| Compound | Space group | System | Method | Remark | ΔE_f [eV atom⁻¹] |
|---|---|---|---|---|---|
| monoclinic ZrHfSe2Te2 | No. 6 | - | PBE+D3(BJ) | - | -1.10 |
| monoclinic SnHfS2Se2 | No. 10 | two-dimensional (2D) nanosheet, 1 layer | LDA | doubtful: it includes the strain energy of another functional's geometry | -0.83 |